With rev-vdW-DF2//r2SCAN+rVV10, we obtain for the reaction [C5H7O2]* + Hf(MeCp)2Me2 → Me* + [C5H7O2]Hf(MeCp)2Me* (Hf(MeCp)2Me2 = dimethylbis(methylcyclopentadienyl)hafnium) at a full inhibitor layer of acetylacetone (enol) (bound by Hacac + OH* → C5H7O2* + H2O; 3.3 per nm²) on amorphous HfO2 with 6.7 OH per nm² (1.19 nm² cell) (remark: not checked against measurements; from a constrained structure, not a true saddle; one patch of a glass that a learned potential made) a TS energy relative to separated reactants of 2.35 eV and an activation energy from the adsorbed state of 2.99 eV.